First-principles data

At the PBE level, BaPb2Sn3O9 (P4/mmm, #123) (+3% (001) biaxial strain) shows a half-trace of the in-plane stress tensor (compression negative) of 7.298 GPa.